| Crystal | System | Functional | Remark | Result |
|---|---|---|---|---|
| Si-H-terminated α-cristobalite SiO₂(101) (4.9 groups/nm²) | bis(cyclopentadienyl)ruthenium adsorbed, lateral cell area: 1.63 nm² | transition-state theory on rev-vdW-DF2//r²SCAN+rVV10 | not checked against measurements | log10 of the rate constant for non-dissociative desorption in s⁻¹ at 150 °C 12.6 |
| clean TiN(100) | dicobalt hexacarbonyl tert-butylacetylene adsorbed on a full inhibitor layer of aniline (bound by aniline → C6H6N* + ½ H2; 4.5 per nm²), less one molecule per cell,, lateral cell area: 1.78 nm² | transition-state theory on rev-vdW-DF2//r²SCAN+rVV10 | not checked against measurements; with estimated vibrations | log10 of the rate constant for non-dissociative desorption in s⁻¹ at 150 °C 11.7 |
| Cu(100) (clean surface) | tricarbonyl(trimethylenemethane)ruthenium adsorbed on a full inhibitor layer of (dimethylamino)trimethylsilane (bound by SiMe3(NMe2) → SiC5H14N* + ½ H2; 2.0 per nm²), lateral cell area: 1.01 nm² | transition-state theory on optB88-vdW//r²SCAN+rVV10 | not checked against measurements; with estimated vibrations | log10 of the rate constant for non-dissociative desorption in s⁻¹ at 150 °C 10.1; log10 of the rate constant for non-dissociative desorption in s⁻¹ at 250 °C 11.5; log10 of the rate constant for non-dissociative desorption in s⁻¹ at 350 °C 12.5 |
| Si(100) (2×1) reconstructed surface with every dimer atom capped by one Cl | MoOCl4 adsorbed, lateral cell area: 1.18 nm² | transition-state theory on HSE06-D3(BJ)//r²SCAN+rVV10 | not checked against measurements | log10 of the rate constant for non-dissociative desorption in s⁻¹ at 150 °C 11.2; log10 of the rate constant for non-dissociative desorption in s⁻¹ at 250 °C 12.3; log10 of the rate constant for non-dissociative desorption in s⁻¹ at 350 °C 12.9 |